| Crystal | Symmetry | Case | Method | Remark | Result |
|---|---|---|---|---|---|
| beryllium tantalum vanadium boride (Be$_{2}$TaVB$_{2}$) | P$\bar{6}$m2 | - | MACE-MPA-0 (machine-learned potential) | - | bulk modulus 318 GPa |
| Sr$_{4}$As$_{2}$O | I4/mmm | +3% [110] uniaxial strain, lateral dimensions fixed | PBEsol | - | strain energy per atom 6.701 meV per atom; uniaxial tensile stress (negative in compression) 2.627 GPa |
| Na$_{2}$SeO$_{3}$ | P321 | +2.25% (0001) biaxial strain | LDA | - | calculated smallest direct gap 4.198 eV |
| Zn$_{3}$TeO$_{6}$ | R3 | -3.6% biaxial strain in (0001), no Poisson relaxation | SevenNet-l3i5 (machine-learned potential) | - | strain energy per atom 37.33 meV per atom; mean biaxial stress (tension positive) -16.00 GPa |
| strontium hafnium manganese oxide (Sr$_{2}$HfMnO$_{6}$) | P4/mmm | input structure in space group P4/mmm | PBEsol | not the ground state | largest single-site spin moment (m$_{max}$) 2.654 Bohr magnetons |
| Sr3Rh2S7 | I4/mmm | - | r2SCAN | - | calculated E$_{g}$ 0.0 eV |
| CdZn$_{5}$STe$_{5}$ | P3m1 | - | PBEsol | - | E$_{form}$ -0.4 eV per atom |
| barium calcium titanium oxide (BaCaTi$_{2}$O$_{6}$) | R3m | - | PBE | - | E$_{form}$ -3.1 eV per atom |